Calculations on the SiClOCH(CH₃)₂* fragmentation step giving CH₃CH(CH₃)O* + SiCl* on a Ti₅Si₃(0001) slab with an Si/Ti mixed termination with harmonic transition-state theory on RPBE//rev-vdW-DF2 (remark: the program warned about an electronic state; the barrier may be too low, as DFT didn't follow the whole path) yield a log10 kf(200 °C) in s⁻¹ of 8.2, a log10 kf(300 °C) in s⁻¹ of 9.1, a log10 kf(400 °C) in s⁻¹ of 9.7 and a 300 °C reverse rate constant per site at unit coverages, log10(k/s⁻¹) of 5.5.
Calculations on the bond-breaking step Al(CH₃)Cl₂* → AlCl₂* + CH₃* on the Al/Cu-terminated (101) slab of θ-CuAl₂ with harmonic transition-state theory on RPBE//rev-vdW-DF2 yield a log10 kf(200 °C) in s⁻¹ of 6.7, a log10 kf(300 °C) in s⁻¹ of 7.6, a log10 kf(400 °C) in s⁻¹ of 8.3, a 300 °C reverse rate constant per site at unit coverages, log10(k/s⁻¹) of 8.4 and a log10 of the reactive sticking probability at 300 °C of -4.8.